First-principles data

[an optimally tuned hybrid with spin-orbit coupling] monoclinic BiCaS2I in C2/m, #12: calculated electronic band gap = 2.47 eV
[DFT (r2SCAN)] hexagonal Sn3La5Ca in P63/mcm, #193: calculated electronic band gap = 0.00 eV
[DFT (r2SCAN)] ErV2Al20 in Fd-3m (remark: 4f levels left out): calculated electronic band gap = 0.00 eV
[hybrid DFT (HSE06)] orthorhombic BaCdSe2O6 in Pnma, #62: calculated electronic band gap = 4.64 eV